DFT results

| Compound | System | Method | Remark | Number of contacts per unit area between film O and electrode Zr atoms [per nm²] | Minimum O(film)–Zr(electrode) interatomic distance d_min [Å] | avg. contact length, film O to electrode Zr [Å] | Number of contacts per unit area between film Mg and electrode Zr atoms [per nm²] | Minimum Mg(film)–Zr(electrode) interatomic distance d_min [Å] | avg. contact length, film Mg to electrode Zr [Å] |
|---|---|---|---|---|---|---|---|---|---|
| wurtzite Zn0.67Mg0.33O(0001) film sandwiched between Zr-terminated ZrN(111) electrodes under short-circuit conditions | 8 cation planes thick, ordered alloy with zigzag chains of the rarer cation, rock-salt ZrN strained to fit the film, single domain, at the interface that the polarization points away from | r²SCAN+rVV10 | not checked against measurements; an interface reacted | 33.0 | 2.13 | 2.17 | 7.3 | 3.61 | 3.61 |